DFT results

Task: estimate the LDA result for a rutile TiO2 supercell (8 formula units) containing 1 oxygen vacancy and 2 Y substituting for Ti (most stable configuration found, (101)-oriented film pseudomorphic on SnO2, P1 symmetry, axes of the ideal rutile cell) (remark: the same calculation in r2SCAN+rVV10 missed its lab check; r2SCAN+rVV10 missed a lab check of how strain shifts anatase's soft mode; undoped rutile TiO2 comes out much too soft).
Answer: soft-mode frequency (E ∥ a) 245 cm^-1, soft-mode frequency ωs in the b direction 245 cm^-1, polar soft-mode frequency ωSM along c 132 cm^-1, fractional soft-mode contribution to ε_ion along a 0.32, fractional soft-mode contribution to ε_ion along b 0.32 and fraction of the c-axis ionic permittivity due to the soft mode 0.20

Q: What does r²SCAN+rVV10 give for rutile TiO2–HfO2 with (101) superlattice ordering (2 + 1 cation layers per period, relaxed at zero stress, P21/c, referred to the ideal rutile unit cell axes) (remark: this method missed its lab check; the rutile cell can't hold a distortion that may lower it; undoped rutile TiO2 comes out much too soft)?
A: The soft-mode frequency (E ∥ a) is 67 cm^-1, the soft-mode frequency ωs in the b direction is 58 cm^-1, the polar soft-mode frequency ωSM along c is 67 cm^-1, the fractional soft-mode contribution to ε_ion along a is 0.35, the fractional soft-mode contribution to ε_ion along b is 0.58 and the fraction of the c-axis ionic permittivity due to the soft mode is 0.49.

Task: estimate the LDA result for rocksalt MgO with 1 Mg replaced by Be in a supercell of 16 formula units ((001) film clamped to the lattice of NbN, space group Cm, pseudocubic axes a ≤ b) (remark: the same calculation in r2SCAN+rVV10 missed its lab check; r2SCAN+rVV10 missed a lab check of how strain shifts anatase's soft mode).
Answer: soft-mode frequency (E ∥ a) 227 cm^-1, soft-mode frequency ωs in the b direction 227 cm^-1, polar soft-mode frequency ωSM along c 531 cm^-1, fractional soft-mode contribution to ε_ion along a 0.10, fractional soft-mode contribution to ε_ion along b 0.10 and fraction of the c-axis ionic permittivity due to the soft mode 0.19

Task: estimate the r²SCAN+rVV10 result for a rutile TiO2 supercell (16 formula units) containing 1 oxygen vacancy and 2 Al substituting for Ti (lowest arrangement found, (110) film at 0% biaxial strain, space group Fmm2, the ideal rutile cell's axes a ≤ b) (remark: this method missed its lab check; functionals disagree on whether it's polar; for one orientation of the dopants; the cell is polar, so this may be a frozen ferroelectric's response; r2SCAN+rVV10 missed a lab check of how strain shifts anatase's soft mode; undoped rutile TiO2 comes out much too soft).
Answer: soft-mode frequency (E ∥ a) 80 cm^-1, soft-mode frequency ωs in the b direction 80 cm^-1, polar soft-mode frequency ωSM along c 34 cm^-1, fractional soft-mode contribution to ε_ion along a 0.47, fractional soft-mode contribution to ε_ion along b 0.47 and fraction of the c-axis ionic permittivity due to the soft mode 0.83

Q: What does PBEsol give for perovskite LaAlO3 ((110) film at 0% biaxial strain, space group C2/c, pseudocubic axes a ≤ b) (remark: the same calculation in r2SCAN+rVV10 missed its lab check; its symmetry isn't settled; r2SCAN+rVV10 missed a lab check of how strain shifts anatase's soft mode)?
A: The soft-mode frequency (E ∥ a) is 160 cm^-1, the soft-mode frequency ωs in the b direction is 160 cm^-1, the polar soft-mode frequency ωSM along c is 160 cm^-1, the fractional soft-mode contribution to ε_ion along a is 0.33, the fractional soft-mode contribution to ε_ion along b is 0.33 and the fraction of the c-axis ionic permittivity due to the soft mode is 0.30.

Q: What does PBEsol give for a rutile TiO2 supercell (8 formula units) with 1 Lu and 1 Ta substituting for Ti atoms (most stable ordering identified (Cm), optimized at zero stress, undistorted rutile axes labeled so that a ≤ b) (remark: the same calculation in r2SCAN+rVV10 missed its lab check; the cell is polar, so this may be a frozen ferroelectric's response; its symmetry isn't settled; undoped rutile TiO2 comes out much too soft)?
A: The soft-mode frequency (E ∥ a) is 13 cm^-1, the soft-mode frequency ωs in the b direction is 13 cm^-1, the polar soft-mode frequency ωSM along c is 82 cm^-1, the fractional soft-mode contribution to ε_ion along a is 0.89, the fractional soft-mode contribution to ε_ion along b is 0.89 and the fraction of the c-axis ionic permittivity due to the soft mode is 0.46.

Task: estimate the r²SCAN+rVV10 result for rutile TiO2–GeO2 with (110) superlattice ordering (2 and 1 cation planes in turn, stress-free, space group Cmmm, the ideal rutile cell's axes a ≤ b) (remark: this method missed its lab check; undoped rutile TiO2 comes out much too soft).
Answer: soft-mode frequency (E ∥ a) 91 cm^-1, soft-mode frequency ωs in the b direction 91 cm^-1, polar soft-mode frequency ωSM along c 82 cm^-1, fractional soft-mode contribution to ε_ion along a 0.12, fractional soft-mode contribution to ε_ion along b 0.12 and fraction of the c-axis ionic permittivity due to the soft mode 0.59

Q: What does r²SCAN+rVV10 give for rutile TiO2 with 1 Al for Ti and 1 interstitial H in 8 formula units (lowest arrangement found, (110) film at +2% biaxial strain, space group P1, the ideal rutile cell's axes a ≤ b) (remark: this method missed its lab check; the cell is polar, so this may be a frozen ferroelectric's response; r2SCAN+rVV10 missed a lab check of how strain shifts anatase's soft mode; undoped rutile TiO2 comes out much too soft)?
A: The soft-mode frequency (E ∥ a) is 47 cm^-1, the soft-mode frequency ωs in the b direction is 47 cm^-1, the polar soft-mode frequency ωSM along c is 47 cm^-1, the fractional soft-mode contribution to ε_ion along a is 0.24, the fractional soft-mode contribution to ε_ion along b is 0.24 and the fraction of the c-axis ionic permittivity due to the soft mode is 0.89.